When antifluorite Rh2As is calculated with PBEsol (remark: not checked against measurements), the product ρλ of resistivity and mean free path (constant mean free path) is 10.2 ×10⁻¹⁶ Ω m².